{"formula": "(1 1 0) cubic TaNbW₂ surface", "sg": "Fm-3m", "case": "6.8-Å-thick slab", "xc": "MS1", "remark": "doubtful: it includes the strain energy of another functional's geometry", "surface energy per unit area [J m⁻²]": 3.12}
{"formula": "(1 1 0) monoclinic PbCO₂Cl surface", "sg": "C2/m", "case": "4.1-Å-thick slab", "xc": "r2SCAN", "surface energy per unit area [J m⁻²]": 0.18}
{"formula": "(11-20) rhombohedral V₂CoNiSi₂ surface", "sg": "R-3m", "case": "3.8-Å-thick slab", "xc": "PBEsol", "surface energy per unit area [J m⁻²]": 2.13}
{"formula": "MgHg3Te4", "sg": "R3m", "case": "(11-20) surface, 11.5 Å film", "xc": "HSE06", "remark": "doubtful: it includes the strain energy of another functional's geometry", "surface energy per unit area [J m⁻²]": 0.19}
{"formula": "(11-20) trigonal Zr₃MoAl₂N₂ surface", "sg": "P3m1", "case": "4.8-Å-thick slab", "xc": "LDA", "remark": "doubtful: it includes the strain energy of another functional's geometry", "surface energy per unit area [J m⁻²]": 2.08}
{"formula": "(1 0 1) tetragonal Y₃ScAg₂ surface", "sg": "P4/mmm", "case": "13.6-Å-thick slab", "xc": "r²SCAN+D3(BJ)-ATM", "surface energy per unit area [J m⁻²]": 1.33}
{"formula": "(1 1 0) tetragonal PdNi₂Zn₃ surface", "sg": "P4/mmm", "case": "3.9-Å-thick slab", "xc": "r2SCAN", "surface energy per unit area [J m⁻²]": 1.64}
{"formula": "(11-20) rhombohedral In₂Ga₂PSb₃ surface", "sg": "R-3m", "case": "9.9-Å-thick slab", "xc": "r²SCAN+SOC", "remark": "doubtful: it includes the strain energy of another functional's geometry", "surface energy per unit area [J m⁻²]": 0.52}
{"formula": "(0 1 0) monoclinic MgAg₂SiSSe₃ surface", "sg": "Cm", "case": "16.2-Å-thick slab", "xc": "PBEsol", "surface energy per unit area [J m⁻²]": 0.42}
{"formula": "(0 0 1) monoclinic In₂Te surface", "sg": "C2/m", "case": "12.6-Å-thick slab", "xc": "optB88-vdW", "remark": "doubtful: it includes the strain energy of another functional's geometry", "surface energy per unit area [J m⁻²]": 0.20}
{"formula": "(0 1 0) monoclinic Mo₂N₃ surface", "sg": "Cm", "case": "17.1-Å-thick slab", "xc": "r²SCAN+SOC", "remark": "doubtful: it includes the strain energy of another functional's geometry", "surface energy per unit area [J m⁻²]": 2.46}
{"formula": "SrAuP", "sg": "Cmc21", "case": "(100) surface, 12.0 Å film", "xc": "PBEsol+D3(BJ)", "remark": "doubtful: it includes the strain energy of another functional's geometry", "surface energy per unit area [J m⁻²]": 0.82}
{"formula": "(1 1 0) cubic VMnAl₂ surface", "sg": "F-43m", "case": "4.1-Å-thick slab", "xc": "r2SCAN", "remark": "doubtful", "surface energy per unit area [J m⁻²]": 1.53}
{"formula": "(10-10) rhombohedral Zr₆RuIn surface", "sg": "R-3", "case": "9.3-Å-thick slab", "xc": "MACE-MPA-0 (machine-learned potential)", "surface energy per unit area [J m⁻²]": 1.57}
{"formula": "(11-20) rhombohedral Ti₂Se₃ surface", "sg": "R-3c", "case": "12.5-Å-thick slab", "xc": "HSE06", "remark": "doubtful: it includes the strain energy of another functional's geometry", "surface energy per unit area [J m⁻²]": 0.75}
{"formula": "(1 1 0) tetragonal Pt₅Ag surface", "sg": "P4/mmm", "case": "3.9-Å-thick slab", "xc": "HSE06", "remark": "doubtful: it includes the strain energy of another functional's geometry", "surface energy per unit area [J m⁻²]": 1.85}